{"formula": "3R-MoS2", "sg": "R3m", "case": "Al_i center", "xc": "HSE06 hybrid DFT", "remark": "a charge may not be stable; a lower state may be missing; this method missed its lab check", "charge-state transition level (+3/+2) referenced to the VBM [eV]": 0.18, "charge-state transition level (+3/+2) under the CBM [eV]": 1.15}
{"formula": "wz-GaN with a cation-site In concentration of 8.33%", "case": "(0001) film, biaxial strain ε = +2%, one quasi-random cation arrangement in a Ga44In4N48 cell", "xc": "r2SCAN meta-GGA", "remark": "not checked against measurements", "c-axis longitudinal speed of sound under open-circuit conditions [km/s]": 7.60}